DFT results

Q: What does HSE06 ΔSCF on r²SCAN+rVV10 geometries give for a surface Zr atom (bonded to 6 O, and to N of the adsorbate; 1.3 Å below the adsorbate-free surface's top heavy atom) beside intact adsorbed pyridine on bare monoclinic ZrO2(-111) (coverage 0.75 per nm²) (remark: its lab check passed, but had no case like this; less sure for a transition metal in a compound)?
A: The ΔE_B(Zr 3d5/2) relative to the substrate line is 0.00 eV.

Task: estimate the r²SCAN ΔSCF on r²SCAN+rVV10 geometries result for a Zr atom (bonded to 4 N, and to 3 O of the surface) of intact adsorbed Zr(NMe2)4 on clean (0001) face of Al2O3 in the alpha phase (surface concentration Γ = 0.73 nm⁻²) (remark: not checked against measurements; less sure for a transition metal in a compound).
Answer: core-level Zr 3d5/2 binding-energy shift (relative to Zr bonded to 4 N in gaseous Zr(NMe2)4) 1.76 eV, initial-state part of the Zr 3d5/2 shift (relative to Zr bonded to 4 N in gaseous Zr(NMe2)4) 2.73 eV and final-state (screening) part of the Zr 3d5/2 shift (relative to Zr bonded to 4 N in gaseous Zr(NMe2)4) -0.97 eV

Q: What does r²SCAN ΔSCF on r²SCAN+rVV10 geometries give for a Zr atom (bonded to 4 N, and to 3 Co of the surface) of intact adsorbed Zr(NMe2)4 on Si-terminated bare CoSi2(111) surface (outermost trilayer Si-Co-Si) (surface concentration Γ = 0.91 nm⁻²) (remark: not checked against measurements; less sure for a transition metal in a compound)?
A: The core-level Zr 3d5/2 binding-energy shift (relative to Zr bonded to 4 N in gaseous Zr(NMe2)4, after adding the adsorbate-free surface's work function) is 0.57 eV, the initial-state part of the Zr 3d5/2 shift (relative to Zr bonded to 4 N in gaseous Zr(NMe2)4, after adding the adsorbate-free surface's work function) is 3.17 eV and the final-state (screening) part of the Zr 3d5/2 shift (relative to Zr bonded to 4 N in gaseous Zr(NMe2)4, after adding the adsorbate-free surface's work function) is -2.60 eV.

Task: estimate the PBEsol ΔSCF on r²SCAN+rVV10 geometries result for a Zr atom (in Cl3Zr; bonded to 3 Cl, and to 3 O of the surface) of reacted ZrCl4 (split into Cl3Zr (on Hf and O) and Cl (on Hf)) on hydroxylated monoclinic HfO2(-111) surface (2.3 terminal OH/nm², 2.3 bridging OH/nm²) (surface concentration Γ = 0.76 nm⁻²) (remark: not checked against measurements; other products may be lower; less sure for a transition metal in a compound).
Answer: XPS chemical shift of Zr 3d5/2 vs. Zr bonded to 4 Cl in ZrCl4(g) -2.17 eV

Task: estimate the HSE06 ΔSCF on r²SCAN+rVV10 geometries result for a Zr atom (in ClZr; bonded to Cl, and to 3 O of the surface) of the adsorbed product of the step O-H* + (O)2ZrCl2* → (O)3ZrCl* + HCl (earlier: ZrCl4 binds at O-H and loses Cl as HCl, then the grafted group loses Cl as HCl to another O-H) on am-SiO2 with a surface OH concentration of 4.1 per nm² (surface concentration Γ = 0.69 nm⁻²) (remark: not checked against measurements; one small patch, and a learned potential made the glass; the surface is metastable, as it has a lower form; the product may have lower forms; less sure for a transition metal in a compound).
Answer: XPS chemical shift of Zr 3d5/2 vs. Zr bonded to 4 Cl in ZrCl4(g) -0.78 eV

Task: estimate the HSE06 ΔSCF on r²SCAN+rVV10 geometries result for a Zr atom (bonded to 3 N and 5 C, and to Si of the surface) of intact adsorbed ZrCp(NMe2)3 on unpassivated silicon (100) in the p(2×2) tilted-dimer structure (surface concentration Γ = 0.85 nm⁻²) (remark: not checked against measurements; partly dissociated, with a bond stretched by over 18%; less sure, as electrons probably drifted into a level that the hole pulls down; less sure for a transition metal in a compound).
Answer: core-level Zr 3d5/2 binding-energy shift (relative to Zr bonded to 3 N and 5 C in gaseous ZrCp(NMe2)3) 0.86 eV

Q: What does r²SCAN ΔSCF on r²SCAN+rVV10 geometries give for a Zr atom (bonded to 4 Cl, and to N of the surface) of intact adsorbed ZrCl4 on β-Si3N4(0001) with 6.0 NH2 and 6.0 NH per nm² (coverage 0.67 per nm²) (remark: not checked against measurements; less sure, as electrons probably drifted into a level that the hole pulls down; less sure for a transition metal in a compound)?
A: The XPS chemical shift of Zr 3d5/2 vs. Zr bonded to 4 Cl in ZrCl4(g) is -2.66 eV and the screening contribution to the Zr 3d5/2 binding energy shift with respect to Zr bound to 4 Cl atoms in gaseous ZrCl4 is -1.26 eV.

Q: What does r²SCAN ΔSCF on r²SCAN+rVV10 geometries give for a Zr atom (bonded to 4 N, and to O of the surface) of intact adsorbed Zr(NEtMe)4 on bare, unpassivated (100) MgO (surface concentration Γ = 0.71 nm⁻²) (remark: not checked against measurements; less sure for a transition metal in a compound)?
A: The core-level Zr 3d5/2 binding-energy shift (relative to Zr bonded to 4 N in gaseous Zr(NEtMe)4) is 0.03 eV, the initial-state part of the Zr 3d5/2 shift (relative to Zr bonded to 4 N in gaseous Zr(NEtMe)4) is 0.85 eV and the final-state (screening) part of the Zr 3d5/2 shift (relative to Zr bonded to 4 N in gaseous Zr(NEtMe)4) is -0.82 eV.

Q: What does r²SCAN ΔSCF on r²SCAN+rVV10 geometries give for a Zr atom (bonded to 12 C) of gaseous bis(cyclopentadienyl)dimethylzirconium (ZrCp2Me2) (free molecule) (remark: its lab check passed, but lacked some of these elements; less sure for a transition metal in a compound)?
A: The XPS chemical shift of Zr 3d5/2 vs. Zr bonded to 4 Cl in ZrCl4(g) is -3.54 eV, the ΔBE_initial(Zr 3d5/2) vs. Zr bonded to 4 Cl in ZrCl4(g) is -2.95 eV and the screening contribution to the Zr 3d5/2 binding energy shift with respect to Zr bound to 4 Cl atoms in gaseous ZrCl4 is -0.59 eV.

Task: estimate the HSE06 ΔSCF on r²SCAN+rVV10 geometries result for a Zr atom (bonded to O and 11 C) of gaseous methoxo(methyl)bis(methylcyclopentadienyl)zirconium (Zr(MeCp)2Me(OMe)) (free molecule) (remark: its lab check passed, but lacked some of these elements; less sure for a transition metal in a compound).
Answer: XPS chemical shift of Zr 3d5/2 vs. Zr bonded to 4 Cl in ZrCl4(g) -3.72 eV

Q: What does PBEsol ΔSCF on r²SCAN+rVV10 geometries give for a Zr atom (bonded to 4 N, and to 3 Rh of the surface) of intact adsorbed Zr(NMe2)4 on adsorbate-free Rh (111) facet (surface concentration Γ = 1.01 nm⁻²) (remark: not checked against measurements; less sure for a transition metal in a compound)?
A: The core-level Zr 3d5/2 binding-energy shift (relative to Zr bonded to 4 N in gaseous Zr(NMe2)4, after adding the adsorbate-free surface's work function) is 0.11 eV.